Simulation summary

With r2SCAN+D3(BJ), we obtain for Au2N2C2SO (No. 6) a harmonic mean of the directional hole effective masses of 0.922 m₀, a Hill-averaged shear modulus GH of 4.95 GPa, a Young's modulus (Voigt–Reuss–Hill average) of 13.48 GPa and a Poisson's ratio νH in the Hill approximation of 0.360.

With r²SCAN, we obtain for ordered KSnP0.5Sb0.5 (No. 156) a V/N of 33.2 Å^3/atom.

Calculations on ZnGe (No. 12) with PBEsol yield a ⟨dNN⟩ (Zn site, 7-fold coordination) of 2.638 Å.

Calculations on YZrNi4Al2 (No. 187) with PET-OMat-S (machine-learned potential) yield a K0 of 117 GPa.

Calculations on B5PAs2Sb2 (Imm2) with PET-OMat-S (machine-learned potential) yield a V/N of 15.1 Å^3/atom.

Calculations on SrLaZr2O6 (No. 121) with MACE-MPA-0 (machine-learned potential) yield a lowest Γ-point phonon frequency excluding acoustic modes (imaginary reported as negative) of -102.4 cm^-1.

Calculations on ordered Ga0.6Al0.4As0.2P0.8 (No. 44) with r²SCAN yield a lowest Γ-point phonon frequency excluding acoustic modes (imaginary reported as negative) of 75.41 cm^-1.

With DD-RSH-CAM, we obtain for NaAgTe (No. 67) a computed VBM–CBM gap of 2.91 eV.